First-principles data

## C11b WSi2(110) / 4 atomic planes of hcp Ru(0001) / C11b WSi2(110) junction, layers bottom-up, 1:3:1 surface cells, max. strain 2.5%, close-packed directions parallel
DFT-r2SCAN results
remark: an idealized interface; a lower structure may exist
net Bader charge on the lower WSi2 per unit interface area: 3.7 e/nm²
ruthenium net Bader charge per unit area: -7.5 e/nm²
areal net Bader charge of the upper WSi2: 3.7 e/nm²